| Compound | Space group | System | Theory | Remark | Result |
|---|---|---|---|---|---|
| tetragonal ordered InP0.4As0.6 | No. 119 | - | PET-OMat-S (machine-learned potential) | - | formation energy per atom -0.23 eV atom⁻¹ |
| orthorhombic ordered Ba0.5Sr0.5CoGaSn2 | No. 38 | in the BaSrPt2Ga2Sn4 lattice | rMS-RPBEl | - | density of states within about 0.2 eV of the Fermi energy 0.680 states/eV per atom |
| tetragonal LuScCu2O2Te2 | No. 99 | - | r²SCAN | without LO-TO splitting | ω_max(Γ) 519 cm-1 |
| triclinic ordered In0.5Ga0.25Al0.25Sb0.25As0.75 | No. 1 | - | PET-OMat-S+D3(BJ) (machine-learned potential) | - | longitudinal sound velocity vl (polycrystalline) 4.277 km/s; transverse sound velocity vt of the polycrystalline aggregate 2.351 km/s; Debye temperature (elastic) 260.2 K |
| hexagonal LuIr | No. 194 | under uniaxial strain of +2.4% in the [0001] direction | HSE | - | density of states within about 0.2 eV of the Fermi energy 0.415 states/eV per atom; mean carrier speed at the Fermi energy 4.008 10⁵ m/s; strain-induced change in total energy 2.400 meV/atom; stress along the uniaxial loading direction (positive for tension) 1.326 GPa |
| CdHg3STe3 | Amm2 | - | AM05 | without LO-TO splitting | ω_max(Γ) 227 cm-1 |
| trigonal HfZr2C3 | No. 156 | (0001) biaxial strain, ε = +1.6% | HSE | - | perpendicular strain ε⊥ along the (0001) normal -1.553 % |
| BiAg2GaS4 | I-4 | - | HSE | - | theoretical minimum vertical band gap 2.473 eV |